Calculated properties

Calculations on MgHgO2 (Pmmn, #59) with MACE-MPA-0 (machine-learned potential) (remark: doubtful: the cell is unstable against strain in DFT) yield a GH of 36.14 GPa, an E_VRH of 95.43 GPa, a VRH Poisson's ratio of 0.320, a polycrystalline longitudinal sound velocity of 4.105 km s⁻¹, a vt (polycrystal) of 2.111 km s⁻¹ and an elastic Debye temperature θD of 298.2 K.

Calculations on HgZn3Te2S2 (Cm, #8) with PET-OMAD-S (machine-learned potential) yield a GH of 22.82 GPa, an E_VRH of 60.24 GPa, a highest phonon frequency at q = 0 for the cell used in the calculation of 260.4 cm^-1, an excess enthalpy over a mechanical mixture of Cm HgZn3S4 and Cm HgZn3Te4 of 65.23 meV atom⁻¹, a VRH Poisson's ratio of 0.320 and a polycrystalline longitudinal sound velocity of 3.795 km s⁻¹.

Calculations on Ti4Si3Ge (Cmmm, #65) with PET-MAD-S 1.6 (machine-learned potential) yield a GH of 44.88 GPa, an E_VRH of 120.7 GPa, a VRH Poisson's ratio of 0.345, a polycrystalline longitudinal sound velocity of 6.242 km s⁻¹, a vt (polycrystal) of 3.036 km s⁻¹ and an elastic Debye temperature θD of 413.2 K.

With GGA-PBEsol, we obtain for SrAg2GeS4 (I222, #23) a GH of 18.00 GPa, an E_VRH of 48.32 GPa, a VRH Poisson's ratio of 0.342, a polycrystalline longitudinal sound velocity of 3.947 km s⁻¹ and a vt (polycrystal) of 1.933 km s⁻¹.